Calculated properties

Compound; Symmetry; System; Functional; Remark; Result
isolated neutral F–Cl atom pair; -; minimum-energy electronic state among those found; scalar-relativistic r2SCAN; -; "highest occupied orbital energy (0.8 Å apart) -4.60 eV; highest occupied orbital energy (0.9 Å apart) -4.81 eV; highest occupied orbital energy (1 Å apart) -5.23 eV; highest occupied orbital energy (1.1 Å apart) -5.75 eV; highest occupied orbital energy (1.2 Å apart) -6.30 eV; highest occupied orbital energy (1.3 Å apart) -6.83 eV"
TiN(111) with θ(O) = 1 at the next N sites and θ(H) = 1/3 on top of the O; -; reaction O-H* + HfCp2Me2 → O-Hf(C5H5)Me2* + CpH (HfCp2Me2 = bis(cyclopentadienyl)dimethylhafnium), lateral cell area 0.93 nm², under 10 Pa of gas; transition-state theory on rev-vdW-DF2//r2SCAN+rVV10; "this method missed its lab check on sticking probabilities; a lower path may exist; a structure isn't fully relaxed; crowded by its periodic images; the path was followed in a higher electronic state; the saddle may be that of another motion; with estimated vibrations"; log10 of the rate constant of the reaction from the adsorbed state in s⁻¹ (250 °C) -2.8
Au_5 cluster on low-cristobalite SiO2(101) with 4.9 single silanol groups per square nanometre; -; minimum-energy configuration found, non-reacted with the surface; rev-vdW-DF2; "the same calculation in r2SCAN+rVV10 missed its lab check; may include a change of the surface itself"; energy to detach one atom as an isolated adatom 1.60 eV
InGaZnO4 with an amorphous structure; -; "O atom (of a hydroxyl; neighbours Ga at 2.01 Å (which has 5 O), In at 2.18 Å (4 O); H at 0.986 Å; 0.99 Å from the defect) at interstitial H (charge -1; as a hydroxyl; nearest metals Zn at 2.3 Å, Ga at 2.3 Å, In at 2.6 Å, Ga at 2.7 Å and Ga at 3.2 Å)"; LAK ΔSCF on r2SCAN geometries; "a learned potential made the glass; it may ionize in a larger cell; metals trap two of the electrons, and in HSE06 such forms are almost never as stable as charge +1; includes a lasting rearrangement of the glass; without the cell's charged background, about 0.2 eV higher per unit of positive charge"; core-level O 1s binding-energy shift (relative to its element's mean in the defect-free film) 1.01 eV
dissociation of adsorbed TiCl3 into adsorbed TiCl2 and Cl on the Si-terminated (111) surface of C54-phase TiSi2 with 13.2 preadsorbed Si atoms per nm²; -; 1.36 nm² of surface per periodic cell; optB88-vdW//rev-vdW-DF2; "the same calculation in rev-vdW-DF2 missed its lab check on clean surfaces' barriers; the search may have missed a lower arrangement of the layer"; activation barrier from the adsorbed reactant 0.68 eV
regular O atom near the interface of amorphous Al2O3 on ZnO(11-20); -; 2.3 Å into the amorphous Al2O3 from interface 2, total charge +1, reaction: O-H → H on another O, sought towards the channel's middle; hybrid DFT (HSE06); "one path at one site in one model; an end point may not be fully relaxed; not checked against measurements"; "forward barrier 0.52 eV; reverse barrier 0.62 eV; reaction energy (final less initial state) -0.09 eV"
fcc copper; -; vacancy-mediated Zr diffusion on the Cu sublattice, path: the lowest for long-range travel; DFT (r2SCAN); the same calculation in PBEsol missed its lab check; "lowest principal value of the saddle's elastic dipole less the ground state's orientation average (positive if it expands the crystal) -1.6 eV; middle principal value of the saddle's elastic dipole less the ground state's orientation average (positive if it expands the crystal) 2.9 eV; highest principal value of the saddle's elastic dipole less the ground state's orientation average (positive if it expands the crystal) 6.8 eV"
W-substituted orthorhombic Pca2_1 Hf0.5Zr0.5O2 (W on 6.25% of cation sites) compensated by vacancies on 3.12% of cation sites; -; fully relaxed, single Zr15Hf14W2O64 SQS; r2SCAN+rVV10; -; "volume per cation site 33.29 Å³; mean polar displacement of the anions from their fluorite sites 0.299 Å"
amorphous indium gallium zinc oxide with an atomic ratio of In:Ga:Zn = 3:2:1; -; "In atom (neighbours O at 2.05, 2.05, 2.10, 2.10 and 2.50 Å; nearest metal Ga at 3.00 Å; 3.97 Å from the defect) at an O vacancy (charge +1; the missing O was bonded to 3 In and 1 Ga; nearest metals Ga at 1.5 Å, In at 1.9 Å, In at 2.3 Å, In at 2.9 Å and Ga at 3.7 Å)"; HSE06 on r2SCAN geometries; "not checked against measurements; a learned potential made the glass; this method's Ga and In couplings were 30 to 70% too small in two measured radicals; the isotropic part lacks core polarization; this form is never the stable one in HSE06"; "isotropic ¹¹⁵In hyperfine coupling 85.0 MHz; principal ¹¹⁵In hyperfine value (smallest in size) 81.0 MHz; principal ¹¹⁵In hyperfine value (middle in size) 82.0 MHz; principal ¹¹⁵In hyperfine value (largest in size) 93.0 MHz"
polar o-Hf0.5Zr0.5O2 with 6.25% of the cations replaced by La and 1.56% of the O sites left vacant as compensation; -; single-domain (001) epitaxial film at +1% in-plane biaxial strain, single Hf15Zr15La2O63 SQS, 1 ∥ long axis, 3 ∥ polarization defined relative to the fluorite phase; DFT (PBEsol); not checked against measurements; "elastic constant C44 79 GPa; elastic constant C55 68 GPa; elastic constant C66 98 GPa"
β-Si3N4; P63/m; Hg on Si's site, net spin 1 μB at charge -3 and 0 μB at charge -4; DFT (r2SCAN); "it has rearranged away from the named sites; one charge is never the lowest (negative U); an unsure charge correction"; "mass-weighted displacement ΔQ between the charge states (-3/-4) 3.95 amu^½ Å; largest displacement of an atom between the charge states (-3/-4) 0.26 Å"
rock-salt phase of AlN containing 18.8 at.% Ca (cation basis) with a compensating N-site vacancy fraction of 6.25%; -; fully relaxed, single Al39Ca9N45 SQS; DFT (PBEsol); the same calculation in HSE06 missed its lab check; computed band gap (counting any defect levels) 1.60 eV
an O vacancy near the interface of amorphous HfO2 on amorphous SiO2; -; 2.0 Å into the amorphous HfO2 from interface 1, total charge 0, reaction: among the atoms of the O vacancy + H2, a step that breaks Hf-H, Hf-O, Hf-H, Hf-O, Hf-O and Hf-H and forms Hf-O, Hf-H, Hf-O, Hf-O, Hf-O, Hf-O, Hf-H, Hf-H and O-Si; RPBE; "one path at one site in one model; may include a change elsewhere in the stack; the start was held apart, and is no minimum; the start differs between HSE06 and r2SCAN; not checked against measurements"; energy of the initial state relative to the neutral site alone and H2 in the gas 0.62 eV
Si(001)-(2×1) surface terminated with hydrogen except at the reaction site; -; band of the symmetric Ge-H stretch of GeH3 bonded to Ge (one mode per cell) at the reacting site after the step GeH4(g) → GeH3* + H* (at the two atoms of one dimer (bare Ge and bare Ge)), cell covering 2.4 square nanometres; r2SCAN+rVV10; the product may have lower forms; "harmonic wavenumber 2116 cm-1; anharmonic wavenumber (Morse estimate) 2037 cm-1; harmonic wavenumber with D in place of H 1500 cm-1"
an isolated pair of neutral Ca and In atoms; -; lowest electronic state found, relative to the separate atoms; scalar-relativistic PBE0; not checked against measurements; "interaction energy (1.2 Å apart) 71.02 eV; interaction energy (1.3 Å apart) 49.34 eV; interaction energy (1.4 Å apart) 34.47 eV; interaction energy (1.5 Å apart) 24.18 eV; interaction energy (1.6 Å apart) 17.09 eV; interaction energy (1.8 Å apart) 8.647 eV"
reaction Ni(CH3CH(CH2)CH3)(tmeda)Cl* + H* → Ni(tmeda)Cl* + CH3CH(CH3)CH3* on Al/Ni-terminated NiAl(110); -; tmeda: tetramethylethylenediamine; optB88-vdW//rev-vdW-DF2; this method puts whole depositions too far uphill; reaction energy (each species adsorbed separately) -1.54 eV
polar orthorhombic (Pca21) HfO2 with Gd on 6.25% of the cation sites and Nb on 6.25% of the cation sites; -; stress-free, one quasi-random Hf28Gd2Nb2O64 cell, uniform polarization reversal with oxygen crossing the cation planes, through Pbcm; HSE06 on r2SCAN+rVV10 geometries; 4f levels left out; computed band gap (at the transition state) 4.72 eV
gaseous GeF(dmamp); -; name: (1-dimethylamino-2-methyl-2-propoxo)fluorogermanium; B2GP-PLYP-D3(BJ)//ωB97X-D3(BJ); "not checked against measurements; the ion is at best metastable; a dipole-bound anion wouldn't show in this basis"; adiabatic electron affinity (the anion is rearranged) -0.24 eV
rutile-type TiO2 with 2 substitutional Ga on the Ti sublattice and 1 vacancy on the O sublattice per 8-formula-unit cell; -; (110) film with in-plane lattice fixed to RuO2, most favorable arrangement found, P1 symmetry, a ≤ b in the ideal rutile frame, one domain, fixed-cell response at 0 K; DFT (PBEsol); "the same calculation in r2SCAN+rVV10 missed its lab check; for one orientation of the dopants; the cell is polar, so this may be a frozen ferroelectric's response; undoped rutile TiO2 comes out much too soft"; "lowest principal static permittivity 55.8; middle principal static permittivity 69.1; highest principal static permittivity 95.1"
orthorhombic Pca2₁ ZrO2; -; (001) film with ε_xx = ε_yy = 0% in the film plane, monodomain, index 1 for the long axis, index 3 for the polarization direction relative to fluorite; DFT (PBEsol); not checked against measurements; "elastic constant C11 368 GPa; elastic constant C22 376 GPa; elastic constant C33 364 GPa; elastic constant C23 125 GPa; elastic constant C13 113 GPa; elastic constant C12 147 GPa"
wurtzite GaN co-doped with Zn (16.7% of cation sites) and Ti (16.7% of cation sites); -; (0001) film, +2% biaxial strain, one Ga32Zn8Ti8N48 SQS; HSE06 on r2SCAN+rVV10 geometries; this method missed its lab check; computed band gap (counting any defect levels) 2.58 eV
Si-O bond breaking by H2O2(aq), without O-O scission, in SiO2 modeled as a Si(OH)3-OSi(OH)3 cluster; -; 3 additional explicit H₂O, etchant at 1 mol L⁻¹, associative reaction path; LC-ωPBE-D3(BJ)/SMD//B3LYP-D4; this method missed its lab check; "Gibbs energy barrier at 25 °C (largest rise from the reactants or any minimum reached first) 80.9 kJ/mol; log10 of the Eyring rate per bond in s⁻¹ (25 °C, 1 mol/L of etchant) -1.4"
isolated Ca atom on a suspended pristine 1H-NbS2 monolayer; -; -; RPBE on rev-vdW-DF2 geometries; the same calculation in r2SCAN+rVV10 missed its lab check; "binding energy (at its deepest site, against the free atom, positive if bound) 4.54 eV; energy relative to the free atom (at the transition state for passing through) 0.29 eV"
amorphous indium gallium zinc oxide with an atomic ratio of In:Ga:Zn = 1:3:6; -; "In atom (bonded to 5 O; 3.62 Å from the defect) at an O vacancy holding one H (charge +1; as H on metal; the missing O was bonded to 2 In, 1 Ga and 1 Zn; nearest metals In at 1.8 Å, Zn at 2.2 Å, Ga at 2.2 Å, In at 2.5 Å and Zn at 3.4 Å)"; DFT (r2SCAN); "not checked against measurements; a learned potential made the glass; includes a lasting rearrangement of the glass; without the cell's charged background, about 0.2 eV higher per unit of positive charge; with the core hole its sign may differ"; "initial-state In 1s binding-energy shift (relative to its element's mean in the defect-free film) -0.28 eV; initial-state In 1s binding-energy shift (relative to the same atom without the defect) -0.23 eV"
zinc-blende gallium phosphide; -; V_P center, lowest-energy configuration for each charge state; DD-r2SCAN; not checked against measurements; "lowest principal value of the elastic dipole (positive if it expands the crystal) (charge +1, Fermi level at the valence band top) -7.5 eV; middle principal value of the elastic dipole (positive if it expands the crystal) (charge +1, Fermi level at the valence band top) -2.4 eV; highest principal value of the elastic dipole (positive if it expands the crystal) (charge +1, Fermi level at the valence band top) -0.7 eV"
monoclinic (P21/c) ZrO2 with Gd on 3.12% of the cation sites, Ga on 3.12% of the cation sites and compensating vacancies on 1.56% of the O sites; -; stress-free, one quasi-random Zr30GdGaO63 cell; r2SCAN+rVV10; -; "effective coordination number of O 3.4; mean bond length of O 2.137 Å"
gas-phase dissociative ionization e⁻ + SiMe2(NiPr2) → SiMe(NiPr2)⁺ + CH3 + 2 e⁻; -; -; PBE0-D3(BJ)//ωB97X-D3(BJ); not checked against measurements; thermochemical threshold energy at 0 K 9.21 eV
non-polar orthorhombic (Pbcn) Hf0.5Zr0.5O2 with Bi on 12.5% of the cation sites and compensating vacancies on 3.12% of the O sites; -; stress-free, one quasi-random Hf14Zr14Bi4O62 cell; DFT (PBEsol); not checked against measurements; energy relative to the polar Pca21 phase 52.8 meV per formula unit
polar o-ZrO2 with 12.5% of the cations replaced by Er and 3.12% of the O sites left vacant as compensation; -; fully relaxed, one Zr28Er4O62 special quasirandom structure (SQS), single-domain, x_1 along the long axis and x_3 along P, with P referenced to fluorite; r2SCAN+rVV10; a more distorted form of the stress-free polar phase is lower; "clamped-ion piezoelectric constant e33 0.55 C/m²; internal-strain part of the piezoelectric constant e33 -1.61 C/m²; clamped-ion elastic constant C33 414 GPa"
bond scission of adsorbed CH2CC that gives CHCC* and H* on ruthenium (10-15); -; -; rev-vdW-DF2; not checked against measurements; reaction energy (each species adsorbed separately) 0.16 eV
adsorbed CH3C(CH2)OH on Al/Co-terminated CoAl(110); -; -; rev-vdW-DF2; -; "shortest bond from adsorbate C to surface Co 1.98 Å; shortest bond from adsorbate C to surface Al 2.29 Å; shortest bond from adsorbate H to surface Co 1.74 Å; shortest bond from adsorbate O to surface Al 2.05 Å; C-H bond length within the adsorbate 1.18 Å; longest C-C bond length within the adsorbate 1.50 Å"
LiNbO3-type lithium tantalate; -; W_i center, under the most favourable growth conditions for the dopant, Δμ_W = 0 eV relative to the elemental phase; r2SCAN with HSE06 band edges; "a lower state may be missing; the guest may have taken a host atom's site; not checked against measurements"; "formation energy with Fermi level at valence band top (charge +3) -7.97 eV; formation energy with Fermi level at valence band top (charge +2) -3.89 eV"